First-principles data

cubic FeBe2Si [Fm-3m]
functional: r2SCAN
volume: 9.6 Å³ per atom

orthorhombic Zn3Be2O5 [Pna21]
functional: r2SCAN
energy of formation: -2.13 eV per atom

monoclinic Ge2TeS6 [C2]
functional: r2SCAN+rVV10
density: 3.33 g/cm³
energy above competing phases: 38 meV/atom
cohesive energy: 3.46 eV/atom

triclinic Mg2MnSnO6 [P-1]
functional: r2SCAN+U+rVV10
density: 5.07 g/cm³
energy above competing phases: 32 meV/atom